PBE predicts that F substituting for O in InCu3O2 (space group R-3m) (1 in 8) (remark: doubtful: it includes the strain energy of another functional's geometry) has a substitution energy of -0.52 eV.